Calculated properties

r²SCAN+rVV10 predicts that Ga3N2Sb (P3m1) (+0.75% biaxial strain in the (0001) plane) has a strain-induced change in total energy of 1.438 meV per atom and a half-trace of the in-plane stress tensor (compression negative) of 2.002 GPa.

SevenNet-0 (machine-learned potential) gives Sn2Si3 (Cm) (+1% biaxial strain in the (001) plane) a strain-induced change in total energy of 1.134 meV per atom and a half-trace of the in-plane stress tensor (compression negative) of 0.697 GPa.

PBE+D3(BJ) predicts that BiSb3S2Te4 (R3m) (+2.4% biaxial strain in the (001) plane, other dimensions held) has a strain-induced change in total energy of 10.91 meV per atom and a half-trace of the in-plane stress tensor (compression negative) of 2.361 GPa.

MACE-MPA-0 (machine-learned potential) predicts that In2CS (P3m1) (+2% biaxial strain in the (0001) plane) has a strain-induced change in total energy of 5.790 meV per atom and a half-trace of the in-plane stress tensor (compression negative) of 2.096 GPa.

MACE-MPA-0+D3(BJ) (machine-learned potential) gives Pb2ZrTiO6 (Pmm2) (+4.5% shear strain between [001] and [100]) a strain-induced change in total energy of 1.643 meV per atom and a shear stress of 1.546 GPa.

PBE gives Hf2NbN3 (P-3m1) (+4.5% uniaxial strain along [0001], other dimensions held) (remark: doubtful) a strain-induced change in total energy of 29.06 meV per atom.

EAM (force field) predicts that Co2Pt3PdNi2 (Pmm2) (-2% (100) biaxial strain) has a strain-induced change in total energy of 5.944 meV per atom and a half-trace of the in-plane stress tensor (compression negative) of -3.881 GPa.

PBEsol+D3(BJ) predicts that Na2LiF3 (P-3m1) ((0001) biaxial strain, ε∥ = +2%, ε⊥ = 0) has a strain-induced change in total energy of 3.771 meV per atom and a half-trace of the in-plane stress tensor (compression negative) of 2.656 GPa.